Computed values

Compound; Symmetry; Case; Method; Remark; Result
orthorhombic NbIrSi; Pnma; r2SCAN structure, axes b < a < c; HSE; -; ballistic conductance per area (across the (111) plane) 0.156 ×10¹⁵ S/m²
reaction Ir(acac)* → Ir(CH3C(O)CC(CH3)O)* + H* on Ir(111); -; acac: acetylacetonate; r2SCAN+rVV10//rev-vdW-DF2; the same calculation in rev-vdW-DF2 missed its lab check; activation barrier from the adsorbed reactant 0.91 eV
diffusion of the Ni self-interstitial along the Σ9 (221)[1-10] symmetric tilt grain boundary in CsCl-type NiAl; -; -; r²SCAN; "not checked against measurements; a path might leave an antisite behind; may depend on the cell's width"; "migration barrier (along [11-4]) 2.91 eV; migration barrier in the easiest direction minus the bulk's 1.41 eV; migration barrier in the easiest direction minus the bulk's, plus the segregation energy -2.61 eV"
gas-phase dissociative ionization e⁻ + SiBr(NMe2)2 → Si(NMe2)2 + Br⁺ + 2 e⁻; -; -; r2SCAN-D4//ωB97X-D3(BJ); not checked against measurements; thermochemical threshold energy at 0 K 14.34 eV